Simulation summary

| Compound | Space group | Functional | Result |
|---|---|---|---|
| Ir2 Na2 S6 Sn1 | C2/m | r²SCAN | Ir–S nearest-neighbor distance 2.38 Å; Sn–S nearest-neighbor distance 2.56 Å; Na–S nearest-neighbor distance 2.83 Å |
| Fe1 Hf1 V1 | Amm2 | r²SCAN | nearest-neighbour Fe–Fe distance 2.46 Å; V–Fe nearest-neighbor distance 2.46 Å; Hf–Fe nearest-neighbor distance 2.93 Å |